compound	symmetry	system	functional	remark	result
monoclinic lanthanum oxyorthosilicate	-	As-on-Si substitution, at the chemical potential limit most favorable to the defect	r2SCAN with HSE06 band edges	-	formation energy with Fermi level in mid gap 0.53 eV
trigonal SiAs₄Te₇	P3̄m1	hole carriers	r2SCAN+SOC	The undoped crystal's own electrons and holes change the coefficient by 10 μV/K or more up to 10¹⁹ per cm³ at 300 K, up to 10²⁰ at 600 K and up to 10²⁰ at 900 K, and the second set's often at heavier doping and lower temperature too. Those values, of which some even have their sign reversed, hang on the gap, and on giving electrons and holes the same relaxation time. r2SCAN usually makes a gap too narrow. HSE06 gives these bands a gap of 0.17 eV	highest power factor over relaxation time (300 K) 25 ×10¹⁰ W/(m K² s); highest power factor over relaxation time (600 K) 26 ×10¹⁰ W/(m K² s)
orthorhombic Fe₃Ni₃Ga₂	Pmmm	-	r2SCAN+SOC	-	magnetic anisotropy constant 0.16 MJ/m³; magnetic anisotropy energy 0.024 meV per magnetic atom
rhombohedral CdAl₄As₄Se	R3m	Al vacancy, Wyckoff position 3a (0, 0, 0.59)	HSE06 hybrid DFT	-	transition level above valence band (+3/+2) 0.15 eV; transition level below conduction band (+3/+2) 2.08 eV
BaZn(BO3)F	P-6	La on Ba's site, in the growth that favours it most	r2SCAN with HSE06 band edges	further charges may be stable	formation energy with Fermi level at valence band top (charge +1) -2.54 eV
half-Heusler TbPtSb	-	Sb vacancy	DD-RSH-CAM	4f levels left out	transition level above valence band (+1/0) 0.17 eV; transition level below conduction band (+1/0) 0.52 eV
BaSrIrCu	R3m	193Ir Mössbauer spectrum	r2SCAN+rVV10	-	quadrupole splitting (Ir) 2.59 mm/s; field gradient Vzz (Ir) 16.8 ×10²¹ V/m²; field gradient's asymmetry (Ir) 0.00
tetragonal Rh₂AuBe₃	P4/mmm	-	r2SCAN meta-GGA	-	field gradient Vzz (Au) -21.3 ×10²¹ V/m²; field gradient's asymmetry (Au) 0.00; quadrupole coupling size (Au) 281 MHz; highest NQR line (Au) 141 MHz
monoclinic Bi₂MgIrO₆	P2₁/c	Mössbauer signal from 193Ir nuclei	r2SCAN meta-GGA	-	quadrupole splitting (Ir) -3.33 mm/s; field gradient Vzz (Ir) -20.6 ×10²¹ V/m²; field gradient's asymmetry (Ir) 0.53
rhombohedral CdZr₄(PO₄)₆	R3̄	at a temperature of 300 K	r2SCAN meta-GGA	-	lattice thermal conductivity within one 100 nm grain (a) 1.5 W/(m K); lattice thermal conductivity within one 100 nm grain (b) 1.5 W/(m K)
cubic Cs₂SrNpO₆	Fm3̄m	-	HSE06 hybrid DFT	-	sizes of the largest moments within atomic spheres (O) 0.17 μB
Na2IrH5	Pnma	193Ir Mössbauer spectrum	r2SCAN meta-GGA	-	quadrupole splitting (Ir) -4.54 mm/s; field gradient Vzz (Ir) -29.4 ×10²¹ V/m²; field gradient's asymmetry (Ir) 0.06
orthorhombic MgRhPd₁₄	Amm2	-	r2SCAN+SOC	-	magnetic anisotropy constant 0.17 MJ/m³; magnetic anisotropy energy 0.25 meV per magnetic atom; magnetic anisotropy field 1.5 T; magnetic hardness parameter 1.65; bound on the energy product 15 kJ/m³
cubic TiRhBi	F4̄3m	electrons in the conduction band	HSE06+SOC	-	Seebeck coefficient at 600 K (doping 1e+18 per cm³) -797 μV/K; Seebeck coefficient at 600 K (doping 1e+19 per cm³) -599 μV/K; Seebeck coefficient at 600 K (doping 1e+20 per cm³) -401 μV/K; Seebeck coefficient at 600 K (doping 1e+21 per cm³) -209 μV/K
monoclinic sodium zinc phosphate (NaZnPO₄)	P2₁/c	at a temperature of 300 K	r2SCAN meta-GGA	-	lattice thermal conductivity within one 100 nm grain (a) 1.6 W/(m K); lattice thermal conductivity within one 100 nm grain (b) 1.7 W/(m K); lattice thermal conductivity within one 100 nm grain (c) 1.9 W/(m K)
K5AuAs2	P63/mmc	holes	r2SCAN+SOC	The undoped crystal's own electrons and holes change the coefficient by 10 μV/K or more up to 10¹⁸ per cm³ at 600 K and up to 10¹⁹ at 900 K, and the second set's often at heavier doping and lower temperature too. Those values, of which some even have their sign reversed, hang on the gap, and on giving electrons and holes the same relaxation time. r2SCAN usually makes a gap too narrow. HSE06 gives these bands a gap of 1.00 eV	highest power factor over relaxation time (300 K) 16 ×10¹⁰ W/(m K² s); highest power factor over relaxation time (600 K) 16 ×10¹⁰ W/(m K² s); highest power factor over relaxation time (900 K) 15 ×10¹⁰ W/(m K² s)
Li2Ti6O13	C2/m	-	r2SCAN meta-GGA	-	rms displacement along one axis at 0 K (Li) 0.097 Å; rms displacement along one axis at 0 K (Ti) 0.039 Å; rms displacement along one axis at 0 K (O) 0.057 Å
rhombohedral Bi₂GeTe₄(0001)/enargite-type Cu₃PSe₄(010) heterostructure	-	-	r2SCAN+rVV10 with HSE06 band edges	this method missed its lab check	valence offset (film less substrate) 0.15 eV; conduction offset (film less substrate) -0.81 eV
trigonal HgVSbCl₆	P312	-	r2SCAN+U+rVV10	-	field gradient Vzz (Hg) -2.21 ×10²¹ V/m²; field gradient's asymmetry (Hg) 0.00; quadrupole coupling size (Hg) 20.7 MHz; highest NQR line (Hg) 10.3 MHz
orthorhombic Ca₂InN	Cmcm	hole carriers	HSE06+SOC	-	highest power factor over relaxation time (300 K) 3.1 ×10¹⁰ W/(m K² s)
orthorhombic Ta₂AuZn	Cmm2	Mössbauer signal from 197Au nuclei	r2SCAN meta-GGA	-	quadrupole splitting (Au) -0.95 mm/s; field gradient Vzz (Au) -7.85 ×10²¹ V/m²; field gradient's asymmetry (Au) 0.95
Rb2BaHgCl6	P21/c	-	r2SCAN+rVV10	-	field gradient Vzz (Hg) 4.49 ×10²¹ V/m²; field gradient's asymmetry (Hg) 0.43; quadrupole coupling size (Hg) 42.0 MHz; highest NQR line (Hg) 21.7 MHz
monoclinic aluminum niobate	C2/m	Nb self-interstitial, at the chemical potential limit most favorable to the defect	r2SCAN with HSE06 band edges	-	formation energy with Fermi level in mid gap -0.24 eV
PtCu5Zn4	C2/m	-	r2SCAN meta-GGA	-	field gradient Vzz (Pt) -9.36 ×10²¹ V/m²; field gradient's asymmetry (Pt) 0.43